compound  space group  system  method  remark  result  lab value
RbLiTeI6  P312  -  r²SCAN  -  ρ 3.927 g cm⁻³; mean nearest-neighbor separation 3.049 Å; unit cell dimension a 7.649 Å; unit cell dimension c 8.190 Å; mean distance between the iodine site and the 2 closest atoms 2.974 Å  -
MoCo  P4/mmm  -  r²SCAN  -  unit cell dimension a 2.625 Å; unit cell dimension c 3.677 Å; ρ 10.15 g cm⁻³; mean nearest-neighbor separation 2.613 Å; minimum distance from Mo to its nearest neighbors 2.613 Å; first-shell Mo bond distance (max.) 2.625 Å  -
ZnSiN2  R-3m  -  GGA-PBEsol  doubtful  heat of formation -0.52 eV per atom  -
MnIr2  Cmmm  uniaxially strained by +2.4% along [010]  SevenNet-l3i5 (machine-learned potential)  -  softest optical mode frequency at q = 0 (negative if unstable) 79.00 1/cm  -
CaCu2SiP  I4mm  -  PET-OMat-S (machine-learned potential)  -  heat of formation -0.54 eV per atom  -
Ga4NP3  Pmm2  -  PET-MAD-S 1.6 (machine-learned potential)  -  volume per atom 17.7 Å³ per atom  -
MoNi  P4/nmm  in the unit cell of TaNi  AM05  -  calculated bandgap energy 0.00 eV  -
RhTi3  Pm-3m  in the unit cell of RhAl3  r²SCAN  -  mean nearest-neighbor separation 2.717 Å; mean distance between the titanium site and the 12 closest atoms 2.717 Å  -
In4NPSb2  I-4  -  GGA-PBEsol  -  volume per atom 26.2 Å³ per atom  -
Mg4ZnS2SeTe2  Cm  -  PET-OMat-S (machine-learned potential)  -  incompressibility 44 GPa  -
XA-type Mn2FeAl  -  -  rev-vdW-DF2+SOC  doubtful  mean density of states in a window of roughly ±0.2 eV centred on EF 1.216 states/eV per atom; maximum spin magnetic moment on a single atom 2.220 Bohr magnetons; max. abs. orbital moment on a single atom 0.034 Bohr magnetons  -
monoclinic WO3  P21/c  uniaxially strained by +3% along [010]  HSE  doubtful: the cells may differ in a second way, such as a distortion that only some of them made, so their differences needn't come from the stated change  calculated minimum direct band gap 2.814 eV; elastic strain energy -1.189 meV atom⁻¹; uniaxial stress (tension positive) 1.380 GPa  unstrained WO3 (P21/c): smallest direct gap = 3.5 eV (direct optical gap, photoelectrochemical)
TaAs  R3m  -  r²SCAN  -  volume per atom 17.6 Å³ per atom  -
Li2CdSnSe2Te2  C2  in the unit cell of Li2CdGeSe2Te2  GGA-PBEsol  without LO-TO splitting  highest-frequency Γ mode without LO–TO splitting 416 1/cm  -
VGaF6  R-3  (0001) plane strained biaxially by +0.75%  LDA+U  -  maximum spin magnetic moment on a single atom 1.845 Bohr magnetons  -
BeZn3Te4  R3m  +4.5% shear strain between [1-100] and [0001]  GGA-PBEsol  without LO-TO splitting  highest-frequency Γ mode without LO–TO splitting 467 1/cm  -
TiWC  I41md  -  SevenNet-l3i5 (machine-learned potential)  doubtful: it relaxed to a cell whose proportions differ from the given one's by over 8%  volume per atom 12.6 Å³ per atom  -
Au2In2PdSb  R3m  -  HSE  -  mean density of states in a window of roughly ±0.2 eV centred on EF 0.357 states/eV per atom  -
CdYAl4  Immm  -  SevenNet-l3i5 (machine-learned potential)  without LO-TO splitting  highest-frequency Γ mode without LO–TO splitting 313 1/cm  -
HfNb3Si2C6  P3m1  in the unit cell of HfTi3Si2C6  GGA-PBEsol  -  mean density of states in a window of roughly ±0.4 eV centred on EF 0.378 states/eV per atom  -
lonsdaleite (C)  P63/mmc  -  HSEsol  -  calculated bandgap energy 4.30 eV  C (diamond, Fd-3m): band gap = 5.45 eV (undoped)
BeAgAuSiS4  I-4  -  WC  -  calculated bandgap energy 1.54 eV  -
AuZn2Ga  P4/mmm  -  PET-MAD-S 1.6 (machine-learned potential)  without LO-TO splitting  highest-frequency Γ mode without LO–TO splitting 224 1/cm  -
Ag3Pt5  Amm2  -  HSE  -  volume per atom 15.9 Å³ per atom  -